## YCuS2 in P3m1
r2SCAN shifted to the HSE06 gap results
calculated energy difference ΔE (absorption onset minus band gap): 0.69 eV
direct absorption edge (α = 10 μm⁻¹): 3.12 eV
direct-transition absorption coefficient α(589 nm): 0.00 per μm
photovoltaic efficiency limit of a 0.5 μm film from direct optical transitions: 3.0 %